orthorhombic BaH5B (Pmmn, #59) by r²SCAN → magnetic moment 0.00 μ_B/atom
tetragonal Hf3GeO8 (I-42m, #121) by r²SCAN → formation energy per atom -3.30 eV/atom